First-principles data

Compound; Space group; Theory; Result
CaAc2ZrTe6; P21/c; rev-vdW-DF2; "density 6.53 g/cm^3; signed distance to the hull of all other phases (positive above) 46 meV atom⁻¹"
Sn3Ta2NbS6; P6_3; r²SCAN+rVV10; "density 6.76 g/cm^3; signed distance to the hull of all other phases (positive above) 25 meV atom⁻¹; cohesive energy (E_coh) 5.32 eV per atom; N(E_F) 0.29 per eV per atom"
Ca4Ni3V(P2O7)4; P1; r²SCAN+U; "density 3.59 g/cm^3; signed distance to the hull of all other phases (positive above) 9 meV atom⁻¹"
Sr5Ge2; C2/c; r²SCAN; "density 3.64 g/cm^3; signed distance to the hull of all other phases (positive above) 46 meV atom⁻¹; cohesive energy (E_coh) 2.90 eV per atom; N(E_F) 0.24 per eV per atom"
Zn9O8(OH)F; P1; HSE06+D3; density 5.46 g/cm^3
Sc3Zr4MoN8; I4/mmm; r²SCAN; "density 6.38 g/cm^3; cohesive energy (E_coh) 6.79 eV per atom; N(E_F) 0.226 per eV per atom"
Li5Ba6Cu5CdGe4Si2S24; P1; r²SCAN; "density 3.73 g/cm^3; cohesive energy (E_coh) 4.14 eV per atom"
Rb5H4; P-3m1; r²SCAN+rVV10; "density 2.54 g/cm^3; cohesive energy (E_coh) 1.70 eV per atom; N(E_F) 0.094 per eV per atom"